Calculated properties

Formula, Case, Theory, Remark, Result
layered-hexagonal AlN (constrained flat) with O at a 6.25% anion-site fraction and cation vacancies at a 2.08% cation-site fraction for charge balance, "clamped to the wurtzite phase's (0001) plane at -2% biaxial strain, Al47N45O3 cell", LDA, the same calculation in HSE06 missed its lab check, calculated bandgap energy (counting any defect levels) 3.95 eV
"AlN in the flat-layer P6_3/mmc-type hexagonal structure (planarity imposed), with In on 12.5% and Gd on 12.5% of cation sites", "fully relaxed, single Al₃₆In₆Gd₆N₄₈ SQS", r2SCAN+rVV10, the same calculation in HSE06 missed its lab check; 4f levels left out, calculated bandgap energy (counting any defect levels) 2.28 eV
"AlN in the flat-layer P6_3/mmc-type hexagonal structure (planarity imposed), with Ga on 16.7% and Lu on 16.7% of cation sites", "fully relaxed, single Al₃₂Ga₈Lu₈N₄₈ SQS", HSE06 on r2SCAN+rVV10 geometries, this method missed its lab check, calculated bandgap energy (counting any defect levels) 3.40 eV
"(Ca, Ti)-codoped w-GaN with Ca on 16.7% and Ti on 16.7% of cation sites", "(0001)-oriented film at 0% epitaxial strain, biaxial, one Ga₃₂Ca₈Ti₈N₄₈ special quasirandom structure, uniform switching through the hexagonal layered (h-BN-type) phase", HSE06 on r2SCAN+rVV10 geometries, -, calculated bandgap energy (at the transition state) 2.29 eV
polar orthorhombic (Pca21) HfO2 with Tb on 12.5% of the cation sites and compensating vacancies on 3.12% of the O sites, "stress-free, one quasi-random Hf28Tb4O62 cell, uniform polarization reversal with oxygen crossing the cation planes, through Pbcm", HSE06 on r2SCAN+rVV10 geometries, 4f levels left out, calculated bandgap energy (at the transition state) 4.86 eV
"(Ca, Sn)-codoped w-AlN with Ca on 8.33% and Sn on 8.33% of cation sites", "σ = 0, Al₄₀Ca₄Sn₄N₄₈ SQS (one configuration), lowest path found for P reversal of 48 f.u., no constraint on the path", HSE06 on r2SCAN+rVV10 geometries, -, calculated bandgap energy (at the transition state) 3.38 eV
"Hf₀.₅Zr₀.₅O₂:(Sr,Ta) in the polar Pca2₁ phase, on 6.25% and 12.5% of cation sites respectively", "no applied stress, one quasirandom Hf₁₃Zr₁₃Ta₄Sr₂O₆₄ supercell, single-domain homogeneous reversal by way of the T phase (P4_2/nmc)", HSE06 on r2SCAN+rVV10 geometries, -, calculated bandgap energy (at the transition state) 5.24 eV
"TiO₂:Sc,Mo (rutile, 2 Sc_Ti + 1 Mo_Ti in 16 f.u.)", "minimum-energy configuration among those tried, full stress relaxation, space group 42 (Fmm2)", HSE06 on r2SCAN+rVV10 geometries, not checked against measurements; the rutile cell can't hold a distortion that may lower it; functionals give different space groups, calculated bandgap energy 3.12 eV
"HfO₂:(Y,Mo) in the polar Pca2₁ phase, on 6.25% and 3.12% of cation sites respectively", "fully relaxed, single Hf₂₉Y₂MoO₆₄ SQS", r²SCAN, not checked against measurements, calculated bandgap energy (counting any defect levels) 2.14 eV
tetragonal polymorph of ZrO₂ (P42/nmc) with 6.25% of its cation sites taken by Sc and 3.12% by Mo, "fully relaxed, single Zr₂₉Sc₂MoO₆₄ SQS", HSE06 on r2SCAN+rVV10 geometries, not checked against measurements, calculated bandgap energy (counting any defect levels) 3.69 eV
"(Ca, Hf)-codoped w-AlN with Ca on 16.7% and Hf on 16.7% of cation sites", "(0001)-oriented film at +2% epitaxial strain, biaxial, one Al₃₂Ca₈Hf₈N₄₈ special quasirandom structure, uniform switching through the hexagonal layered (h-BN-type) phase", HSE06 on r2SCAN+rVV10 geometries, -, calculated bandgap energy (at the transition state) 1.86 eV
praseodymium-doped tetragonal HfO₂ (space group P42/nmc) with Pr on 18.8% of its cation sites and compensating vacancies on 4.69% of its O sites, "fully relaxed, single Hf₂₆Pr₆O₆₁ SQS", GGA-PBEsol, "not checked against measurements; the tetragonal cell is distorted, and is tetragonal only on average; nearer to cubic than to tetragonal; 4f levels left out", calculated bandgap energy (counting any defect levels) 3.90 eV
a bilayer of MoSiGeN4 (N-Ge-N-Mo-N-Si-N from the bottom) on WSi2N4 in AbBcBbA CaAbAaC stacking, "sites lettered from the bottom, anions in capitals, strained to a common lattice", optB86b-vdW, not checked against measurements, calculated bandgap energy 0.85 eV
polar orthorhombic ZrO₂ (No. 29) with 1.56% of the anions replaced by C and 1.56% of the O sites vacant to balance charge, "σ = 0, Zr₃₂CO₆₂ cell, lowest unconstrained +P → −P path found for 32 f.u.", HSE06 on r2SCAN+rVV10 geometries, -, calculated bandgap energy (at the transition state) 3.96 eV
wurtzite Al₀.₇₅Sc₀.₂₅N co-doped with Be on 8.33% of cation sites and O on 8.33% of anion sites, "fully relaxed, single Al₃₂Sc₁₂Be₄N₄₄O₄ SQS", HSE06 on r2SCAN+rVV10 geometries, this method missed its lab check, calculated bandgap energy (counting any defect levels) 4.77 eV
rock salt Al0.75Sc0.25N with As on 4.17% of the anion sites, "fully relaxed, single Al₃₆Sc₁₂N₄₆As₂ SQS", HSE06 on r2SCAN+rVV10 geometries, this method missed its lab check, calculated bandgap energy (counting any defect levels) 1.78 eV
antipolar orthorhombic (Pbca) ZrO2 with Y on 6.25% of the cation sites and V on 6.25% of the cation sites, "stress-free, one quasi-random Zr28Y2V2O64 cell", HSE06 on r2SCAN+rVV10 geometries, not checked against measurements, calculated bandgap energy (counting any defect levels) 3.19 eV
polar orthorhombic (Pca21) HfO2 with La on 6.25% of the cation sites and compensating vacancies on 1.56% of the O sites, "(111) film at -2% biaxial strain, one quasi-random Hf30La2O63 cell, lowest unconstrained path found for polarization reversal in 32 formula units", HSE06 on r2SCAN+rVV10 geometries, -, calculated bandgap energy (at the transition state) 5.24 eV
"tetragonal ZrO₂:Ce (P42/nmc, Ce at 12.5% of cations)", "-2% biaxial strain relative to the polar phase's (001) plane, lowest-energy orientation for this phase, one Zr₂₈Ce₄O₆₄ SQS cell", r2SCAN+rVV10, not checked against measurements, calculated bandgap energy (counting any defect levels) 2.60 eV
rock salt ZnO with Li on 16.7% of the cation sites and Ga on 16.7% of the cation sites, "stress-free, one quasi-random Zn32Li8Ga8O48 cell", LDA, the same calculation in HSE06 missed its lab check, calculated bandgap energy (counting any defect levels) 1.43 eV
polar orthorhombic (Pca21) Hf0.5Zr0.5O2, "(101) film at 0% biaxial strain, one quasi-random Hf16Zr16O64 cell, uniform polarization reversal with oxygen crossing the cation planes, through Pbcm", HSE06 on r2SCAN+rVV10 geometries, -, calculated bandgap energy (at the transition state) 5.68 eV
rutile TiO₂ supercell (16 formula units) with 1 P substituting for Ti and 1 N for O, "lowest-energy arrangement identified, zero stress, space group Cm (No. 8)", DD-PBE0 on r2SCAN+rVV10 geometries, not checked against measurements; the rutile cell is partly reconstructed; the rutile cell can't hold a distortion that may lower it, calculated bandgap energy 3.24 eV
polar Pca2₁ phase of Hf₀.₅Zr₀.₅O₂ with 3.12 cat.% Be and compensating vacancies on 1.56% of O sites, "(001) thin film, -2% epitaxial strain, one Zr₁₆Hf₁₅BeO₆₃ SQS supercell, lowest unconstrained path found for ferroelectric switching of 32 f.u.", HSE06 on r2SCAN+rVV10 geometries, -, calculated bandgap energy (at the transition state) 5.48 eV
Ruddlesden-Popper phase Sr₅Ti₄O₁₃ with 2 Zr substituted for Ti in a cell of 2 formula units, "lowest arrangement found, stress-free, space group Cc", HSE06 on r2SCAN+rVV10 geometries, not checked against measurements, calculated bandgap energy 3.45 eV
calcium-doped tetragonal HfO₂ (space group P42/nmc) with Ca on 6.25% of its cation sites and compensating vacancies on 3.12% of its O sites, "-2% biaxial strain relative to the polar phase's (001) plane, lowest-energy orientation for this phase, one Hf₃₀Ca₂O₆₂ SQS cell", r²SCAN, "not checked against measurements; the tetragonal cell is distorted, and is tetragonal only on average", calculated bandgap energy (counting any defect levels) 4.61 eV
"Pbcn-phase HfO₂ with Be substituting 3.12% of the cations, compensated by O vacancies at 1.56% of O sites", "0% biaxial strain relative to the polar phase's (001) plane, lowest-energy orientation for this phase, one Hf₃₁BeO₆₃ SQS cell", HSE06 on r2SCAN+rVV10 geometries, not checked against measurements, calculated bandgap energy (counting any defect levels) 5.78 eV
P-stacked heterobilayer of GaSe-structured AlS over PtS₂ with the AbC AbbA stacking sequence, "stacking listed bottom to top, anions in uppercase, layers strained to a common in-plane lattice constant", HSE06 on r2SCAN+rVV10 geometries, not checked against measurements, calculated bandgap energy 2.29 eV
bilayer of GaSe-type Ga2SSe (S-Ga-Ga-Se from the bottom) on PtSe2 in AbC AbbA stacking, "stacking listed bottom to top, anions in uppercase, layers strained to a common in-plane lattice constant", rev-vdW-DF2, not checked against measurements, calculated bandgap energy 1.20 eV
"cubic rocksalt (B1) ZnO doped with scandium on 12.5% of the cation sites, charge-balanced by vacancies on 6.25% of the cation sites", "fully relaxed, single Zn₃₉Sc₆O₄₈ SQS", r2SCAN+rVV10, the same calculation in HSE06 missed its lab check, calculated bandgap energy (counting any defect levels) 2.12 eV
wurtzite-type ZnS, fully relaxed cell, G0W0@r2SCAN on r2SCAN+rVV10 geometries, the same calculation in HSE06 missed its lab check, calculated bandgap energy 3.90 eV
tetragonal (P42/nmc) Hf0.5Zr0.5O2 with Sn on 6.25% of the cation sites, "clamped to the polar phase's (111) plane at -2% biaxial strain, in its own lowest orientation, one quasi-random Hf15Zr15Sn2O64 cell", HSE06 on r2SCAN+rVV10 geometries, "not checked against measurements; the tetragonal cell is distorted, and is tetragonal only on average", calculated bandgap energy (counting any defect levels) 5.58 eV
"layered hexagonal (held flat) AlN with Mg on 25% of the cation sites and Hf on 25% of the cation sites, with the dopants confined to every second basal plane", "stress-free, Al24Mg12Hf12N48 cell", r2SCAN+rVV10, the same calculation in HSE06 missed its lab check, calculated bandgap energy (counting any defect levels) 2.21 eV